Computed values

crystal & symmetry & system & theory & remark & result \\
\hline
gas-phase reaction Hf(CH3O)3Cp + C6H5OH → Hf(OC6H5)(CH3O)2Cp + CH3OH & - & second reactant: a molecular model of a phenolic hydroxyl; surface modeled: an oxidised carbon mask, or a resist & ωB97M-V//ωB97X-D3(BJ) & not checked against measurements; the saddle lies below the separated products & activation enthalpy at 298 K (from separated reactants, singlet path) -22.8 kJ/mol \\
vacancy-compensated Lu-doped Pca2₁ Hf₀.₅Zr₀.₅O₂, Lu on 6.25% of cation sites and vacancies on 1.56% of O sites & - & Hf₁₅Zr₁₅Lu₂O₆₃ SQS (one configuration), (001) film, in-plane strain -2% biaxial, single domain, long axis labelled 1, polarization axis labelled 3 with its sense taken from the fluorite parent & DFT (LDA) & not checked against measurements & piezoelectric constant e33 -0.93 C/m²; piezoelectric constant e31 -0.30 C/m²; piezoelectric constant e32 -1.57 C/m²; piezoelectric constant e15 0.07 C/m²; piezoelectric constant e24 0.88 C/m² \\
clean silicon (001) 2×1 surface with one arsenic atom just beneath the site & - & reaction SiH2Cl2(g) → SiHCl2* + H* (dissociative adsorption) at the two atoms of one dimer (bare Si and bare Si), A = 2.36 nm² per surface cell & HSE06-D3(BJ)//r2SCAN+rVV10 & r2SCAN+rVV10 missed its lab check on barriers; its electronic state is in doubt & activation barrier (from the adsorbed state) 0.27 eV; transition-state energy (relative to the separated reactants) -0.19 eV; reverse barrier 2.05 eV; overall barrier (largest rise from any state to a later one) 0.27 eV \\
low-density amorphous structure of InGaZnO₄ at 5.24 grams per cubic centimetre & - & Ga atom (bonded to 5 O; to 4 O without the defect; 2.52 Å from the defect) at an O vacancy (charge +2; the missing O was bonded to 2 Ga and 1 Zn; nearest metals Zn at 2.3 Å, Ga at 2.5 Å, Ga at 2.7 Å, In at 3.3 Å and Ga at 3.8 Å) & DFT-r2SCAN & such values missed their lab check; a learned potential made the glass; includes a lasting rearrangement of the glass & quadrupole coupling C_Q of ⁷¹Ga 19.4 MHz; field-gradient asymmetry η 0.12 \\
Pca2₁ Hf₀.₅Zr₀.₅O₂ with 6.25% Ge on the cation sites & - & (001) film, 0% biaxial strain, Hf₁₅Zr₁₅Ge₂O₆₄ SQS cell, homogeneous polarization switching via the tetragonal phase & r2SCAN+rVV10 & this method missed its lab check; the tetragonal structure is distorted; real films switch at far lower fields & intrinsic coercive field from the path's steepest slope (forward) 8.4 MV/cm; intrinsic coercive field from the path's steepest slope (backward) 9.4 MV/cm \\
reaction CF3C(O)2CHC(CF3)O* → hfac* + O* on Cu(111) & - & hfac: hexafluoroacetylacetonate & optB88-vdW//rev-vdW-DF2 & the same calculation in rev-vdW-DF2 missed its lab check & activation barrier from the adsorbed reactant 0.34 eV \\
gas-phase dissociative electron attachment e⁻ + Cu(acac)2 → Cu(acac) + acac⁻ & - & acac: acetylacetonato & r2SCAN-D4//ωB97X-D3(BJ) & not checked against measurements & thermochemical threshold energy at 0 K 0.75 eV \\
vacancy-compensated Sc-doped Pca2₁ HfO₂, Sc on 6.25% of cation sites and vacancies on 1.56% of O sites & - & (111) film, +1% biaxial strain, one Hf₃₀Sc₂O₆₃ SQS & DFT (LDA) & not checked against measurements & mean static permittivity (at fixed strain) 21.9; static permittivity normal to the film (at fixed strain) 21.1; mean optical permittivity 5.11; static permittivity along the long axis a (at fixed strain) 19.5; static permittivity along b (at fixed strain) 23.7; static permittivity along the polar axis c (at fixed strain) 22.6 \\
β-Si₃N₄ & - & vanadium-for-Si substitution, net magnetization 1 μB (q = 0), 2 μB (q = -1) & HISS & this method missed its lab check & transition level above valence band (0/-1) 2.81 eV; transition level below conduction band (0/-1) 3.82 eV \\
silicon (space group Fd-3m) substitutionally doped with nitrogen to 9.2×10²⁰ atoms/cm³ (1.85 atomic percent) & - & periodic dopant array, charge state q = 0, cell fixed to the undoped r2SCAN lattice, local symmetry 3m, no SOC & TASK on r2SCAN geometries & not checked against measurements; another form is close in energy, and other methods may prefer it & shift on doping of the lowest level into which the valence band edge splits (minority spin) -0.057 eV; spectral weight of the lowest level into which the valence band edge splits (minority spin) 61 %; shift on doping of the second-lowest level into which the valence band edge splits (minority spin) 0.002 eV; spectral weight of the second-lowest level into which the valence band edge splits (minority spin) 27 % \\
substitutional fluorine impurity (F_O) in an amorphous oxide of In and Ga in the atomic ratio 3:1 & - & in place of an O atom that had three In nearest neighbors at 2.06, 2.07 and 2.10 Å & DD-PBE0 & a learned potential made the glass; not checked against measurements; one site in one model & reaction energy of filling the O vacancy (negative if favourable) (from ½F2, charge 0 when empty and +1 when filled, Fermi level at the conduction band minimum) -4.44 eV; reaction energy of filling the O vacancy (negative if favourable) (from ½F2, charge +2 when empty and +1 when filled, Fermi level at the conduction band minimum) -4.41 eV \\
CoCp(CO)2 adsorbed on bare α-quartz SiO2(0001), closed by siloxane bridges & - & associative (non-dissociative) adsorption at 0.70 nm⁻² & RPBE-D3//r2SCAN+rVV10 & not checked against measurements & adsorption energy (negative if bound) -0.51 eV \\
hexagonal AlN & No. 186 & hexagonal wurtzite, compressive loading parallel to [2-1-10], cell otherwise free to deform & DFT-r2SCAN & - & distance between the Al-N neighbours that the load stretches most (at 10% compressive strain) 1.869 Å; distance between the Al-N neighbours that the load stretches most (at 12% compressive strain) 1.865 Å; distance between the Al-N neighbours that the load stretches most (at 14% compressive strain) 1.860 Å \\
single rhenium adatom on suspended monolayer PtSe₂ (1T polytype) without defects & - & activated state for permeation through the membrane & r2SCAN+rVV10 & - & distance from the sheet's mid-plane 0.07 Å; Bader charge of Re 0.97 e; Hirshfeld moment of Re 0.81 μB; net spin moment 1 μB; shortest Re-Se distance 2.35 Å; shortest Re-Pt distance 2.47 Å \\
reaction [In(NH₃)(H₂O)₅]³⁺ + NH₃ ⇌ [In(NH₃)₂(H₂O)₄]³⁺ + H₂O in aqueous solution & - & - & ωB97M-V/SMD//B3LYP-D4 with 12 explicit outer waters & this method missed its lab check; the method's mean absolute error on like measurements is 1.8 log units & log10 of the binding constant at 25 °C 2.4; standard Gibbs energy of reaction at 25 °C -13.5 kJ/mol \\
adsorbed cyclopentadiene (C5H6) on Mo(110) & - & - & rev-vdW-DF2 & - & zero-point energy change on adsorption -0.04 eV; net Bader charge on the adsorbate -0.83 e; work function change on adsorption (one adsorbate per 1.12 nm²) -0.67 eV; highest harmonic wavenumber of the adsorbate 3046 cm-1 \\